{"compound": "film of Hf0.8Zr0.2O2 on 4H-SiC", "method": "r2SCAN with hybrid band edges", "remark": "a learned potential made the glass; this method failed a lab check: barrier for electrons", "ΔE_c (barrier for electrons) [eV]": 0.917}
{"compound": "film of Ba0.7Ta0.3O1.45 on Si3Ge", "method": "r2SCAN with hybrid band edges", "remark": "a learned potential made the glass; this method failed its lab check", "ΔE_c (barrier for electrons) [eV]": 1.766, "ΔE_v (barrier for holes) [eV]": 2.428}
{"compound": "4H-SiC (000-1) covered by Nb3Os", "method": "r2SCAN with HSE06 band edges", "remark": "this method failed its lab check", "φ_Bn [eV]": 0.75, "φ_Bp [eV]": 2.38}
{"compound": "Pt in place of Ti at the interface of C49-TiSi2(010) on Si0.5Ge0.5(001)", "system": "1.62×10¹⁴ per cm²", "method": "r²SCAN", "remark": "another sort of site lies lower; the Fermi level reaches a band edge; an idealized interface; this method failed its lab check", "Φ_Bn [eV]": 0.55, "Schottky barrier height for holes [eV]": 0.04}